First-principles data

Within GGA-PBE, tetragonal ordered Mg$_{0.6}$Zn$_{0.4}$O (I4/mmm) is found to have a lattice parameter a of 3.029 Å, a lattice parameter c of 21.43 Å, a volumetric mass density of 4.791 g cm⁻³, an avg. NN distance r$_{NN}$ of 2.126 Å, a minimum first-shell distance around Zn of 2.142 Å and a largest Zn–ligand distance in the first coordination shell of 2.173 Å.
Within r2SCAN meta-GGA, monoclinic ordered ZnS$_{0.8}$Se$_{0.2}$ (Cm) is found to have a lattice parameter a of 12.76 Å, a cell parameter along the b axis of 3.849 Å, a lattice parameter c of 9.424 Å, a volumetric mass density of 4.404 g cm⁻³, an avg. NN distance r$_{NN}$ of 2.342 Å and a β (conventional cell) of 119.5 degrees.